TiNi2Sn in Fm-3m, (110) surface, 4.3 Å film | N12 (remark: doubtful: it includes the strain energy of another functional's geometry) | γ_surf 1.72 J m⁻²
rhombohedral V4W(0001) surface in R-3m, 13.0 Å film | r²SCAN+SOC | γ_surf 3.12 J m⁻²
monoclinic Ti2HfMoC4(010) surface in C2/m, 7.7 Å film | mBEEF (remark: doubtful: it includes the strain energy of another functional's geometry) | γ_surf 3.15 J m⁻²
HfZrN2 in P-6m2, (11-20) surface, 9.4 Å film | DFT-r2SCAN | γ_surf 2.62 J m⁻²
orthorhombic Mg3IrCu(001) surface in Cmcm, 8.9 Å film | DFT-r2SCAN | γ_surf 1.20 J m⁻²
tetragonal SrAg5In(100) surface in I-4m2, 7.2 Å film | HSEsol (remark: doubtful: it includes the strain energy of another functional's geometry) | γ_surf 0.89 J m⁻²
tetragonal ordered In0.5Ga0.5Sb(110) surface in I-42d, 8.9 Å film | r²SCAN+rVV10 (remark: doubtful: it includes the strain energy of another functional's geometry) | γ_surf 0.60 J m⁻²
rhombohedral Ta2Mo3(0001) surface in R-3m, 13.9 Å film | DFT-PBEsol | γ_surf 3.73 J m⁻²
orthorhombic Cu2ZnO3(100) surface in Pmmn, 3.9 Å film | r²SCAN+rVV10 | γ_surf 1.27 J m⁻²
hexagonal MnPtAl(11-20) surface in P63/mmc, 8.6 Å film | DFT-PBEsol | γ_surf 1.88 J m⁻²
cubic IrPdCuGa(110) surface in F-43m, 4.2 Å film | optB88-vdW (remark: doubtful: it includes the strain energy of another functional's geometry) | γ_surf 1.63 J m⁻²
tetragonal Ti2VFe(110) surface in P4/mmm, 8.3 Å film | HSE03 (remark: doubtful: it includes the strain energy of another functional's geometry) | γ_surf 2.44 J m⁻²
triclinic Mo2RuTe4(010) surface in P-1, 13.9 Å film | DFT-r2SCAN | γ_surf 0.25 J m⁻²
Pt2GaSi in P21/m, (001) surface, 6.2 Å film | PET-MAD-S 1.6 (machine-learned potential) | γ_surf 1.27 J m⁻²
Ba2CN2I2 in C2/m, (010) surface, 11.9 Å film | DFT-PBEsol | γ_surf 0.27 J m⁻²
rhombohedral CrTiSiN(11-20) surface in R3m, 7.2 Å film | DFT-r2SCAN | γ_surf 1.71 J m⁻²